First-principles data

* monoclinic ZrO₂, N-Hf pair (NO–HfZr), charge 0, spin 1/2, on the O site with 3 Zr at a mean 2.09 Å, about C1 symmetry, nucleus: Zr with 6 O at 2.07 to 2.28 Å and 1 N at 2.12 Å, 2.12 Å from the atom with the most spin: PBEsol on HSE06 geometries (remark: this charge is never the stable one; the isotropic part is numerically unsure by about 3 MHz; the isotropic part lacks core polarization) a_iso(⁹¹Zr) 11.5 MHz